{"compound": "Ge5 Pd3 Pr2", "space_group": "Ibam", "method": "DFT-r2SCAN", "electrons per atom (filled shells, Ge 4p)": 2.7, "band centre from the Fermi level (filled shells, Ge 4p) [eV]": -3.57}